Computed values

| Compound | Symmetry | System | Functional | Result |
|---|---|---|---|---|
| Ba3SrSn3Si | Imm2 | - | DFT (PBEsol) | magnetic moment 0.00 μB per atom |
| GaAlV2O8 | Cm | - | r2SCAN meta-GGA | magnetic moment 0.00 μB per atom |
| SrZn2As2 | P-3m1 | temperature: 300, grain: 50 | Boltzmann equation in r²SCAN | average lattice thermal conductivity at 300 K from the Boltzmann transport equation with r2SCAN 4.95 W/(m K); minimum over directions of the lattice thermal conductivity κ_l at 300 K from r2SCAN Boltzmann transport 3.32 W/(m K); anisotropy factor κ_lat(max)/κ_lat(min) at T = 300 K from the BTE with the r2SCAN meta-GGA 1.74; average frequency-normalised phonon linewidth at 300 K (Boltzmann transport, r2SCAN) 2.1 %; proportion of κ_L due to wave-like phonon tunnelling at 300 K (Boltzmann equation, r2SCAN) 2 %; κ_L (r2SCAN, T = 300 K, grain size 50 nm) 2.7 W/(m K) |
| CaGe3Te4 | Pm-3m | - | HSE06 hybrid DFT | computed direct band gap 0.77 eV |